ZrGa$_2$Al$_3$ (C2/c, no. 15) by r2SCAN → shortest interatomic distance 2.595 angstrom